{"compound": "zinc blende SiC", "system": "silicon vacancy neighboring phosphorus incorporated on the silicon sublattice, 3C stacking, Q = 0 e, electron spin 3/2, symmetry ≈ Cs", "method": "HSE06", "total carbon spin population [electrons]": 2.87, "total phosphorus spin population [electrons]": 0.01, "total silicon spin population [electrons]": 0.12}